Computed values

CdNiS₂ [Fd3̄m, No. 227] / DFT-LDA / calculated energy gap: 0.0 eV
gray elemental selenium / rev-vdW-DF2 / calculated energy gap: 0.5 eV [lab value: band gap 1.8 eV (0 K)]